Task: estimate the GGA-PBEsol result for Sr2AlTaO6 in P4/mmm, no. 123 (remark: doubtful).
Answer: hole eff. mass (directional harmonic avg.) 1.229 m₀

Q: What does PBE+D3(BJ) give for Hf2SSe3 in P-3m1 (P-3m1 order with 25% unlike pairs) (remark: doubtful: the gap is so narrow that the bands may be inverted)?
A: The average electron effective mass is 0.44 m₀.

Task: estimate the GGA-PBEsol result for CoRuSi2Ge2 in R-3m, no. 166.
Answer: crystallographic density Dx 6.891 g/cm³, mean distance to the closest neighbouring atom 2.349 Å, length of lattice vector a 3.797 Å, unit-cell parameter c 20.93 Å and Ru-site bond length averaged over the 8 nearest neighbours 2.536 Å

Q: What does GGA-PBE give for MnS in I-4m2, no. 119 (ε_biax = +2% in the (001) plane)?
A: The total magnetic moment per atom is 0.00 Bohr magnetons per atom.

Task: estimate the GGA-PBE result for CsCl-type CoAl.
Answer: cell volume per atom 11.7 Å^3/atom

Task: estimate the rev-vdW-DF2 result for SnGeBi2Te5 in R3m (+2.4% biaxial strain in the (0001) plane).
Answer: cell volume per atom 33.9 Å^3/atom

Task: estimate the GGA-PBEsol result for BaBeTe2 in P3m1.
Answer: frequency of the lowest Γ-point optical mode (negative values denote imaginary frequencies) 18.41 1/cm

Q: What does r2SCAN meta-GGA give for ScRu3C in Pm-3m, no. 221?
A: The density of electronic states g(E) within roughly 0.2 eV on either side of the Fermi level is 0.554 states/eV per atom.